First-principles data

When Cu2Al2Te3Se (space group C2) is calculated with r2SCAN+rVV10, the C11 is 100 GPa, the C12 is 50.0 GPa, the C13 is 38.0 GPa, the C22 is 84.5 GPa, the C23 is 49.8 GPa and the C33 is 98.3 GPa.
When niobium cobalt arsenide (NbCoAs) (space group #62) is calculated with r²SCAN, the C44 is 108 GPa, the C55 is 98.1 GPa and the C66 is 122 GPa.
We ran r²SCAN on Ca3Cu8Sn4 (space group P63mc) and found that its C11 is 138 GPa, its C12 is 56.4 GPa, its C13 is 49.3 GPa, its C33 is 127 GPa and its C44 is 28.9 GPa.
We ran r²SCAN on palladium gold antimonide (PdAuSb4) (space group #14) and found that its C46 is -1.7 GPa.
We ran r2SCAN+rVV10 on C12H12AgN3O3S (space group #2) and found that its C24 is -1.2 GPa, its C25 is -1.1 GPa, its C26 is -0.8 GPa, its C34 is -0.4 GPa, its C35 is 4.6 GPa and its C36 is 0.4 GPa.
When the Sc-Rh-Pt compound Sc2Rh3Pt3 (space group #47) is calculated with r²SCAN, the C11 is 320 GPa, the C12 is 160 GPa, the C13 is 164 GPa, the C22 is 319 GPa, the C23 is 161 GPa and the C33 is 315 GPa.
When the Mg-Rh-Au compound Mg3Rh2Au (space group #123) is calculated with r²SCAN, the C11 is 167 GPa, the C12 is 96.3 GPa, the C13 is 82.5 GPa, the C33 is 190 GPa, the C44 is 67.0 GPa and the C66 is 79.7 GPa.
When Ca2Rh (space group C2/m) is calculated with r²SCAN, the C46 is -7.3 GPa.
We ran r²SCAN on scandium hafnium copper germanide (ScHfCu2Ge2) (space group #156) and found that its C11 is 241 GPa, its C12 is 85.6 GPa, its C13 is 78.8 GPa, its C33 is 176 GPa, its C44 is 87.7 GPa and its C14 is 1.2 GPa.
We ran r²SCAN on B2 Co2 La1 N1 (space group #139) and found that its C11 is 312 GPa, its C12 is 168 GPa, its C13 is 152 GPa, its C33 is 284 GPa, its C44 is 82.9 GPa and its C66 is 158 GPa.
We ran r2SCAN+U on Pr2NiZrO6 (space group P21/c) and found that its C46 is 6.3 GPa.
We ran r²SCAN on gold chromium sulfide (AuCrS4) (space group #10) and found that its C11 is 96.1 GPa, its C12 is 29.2 GPa, its C13 is 15.7 GPa, its C22 is 163 GPa, its C23 is 35.9 GPa and its C33 is 86.7 GPa.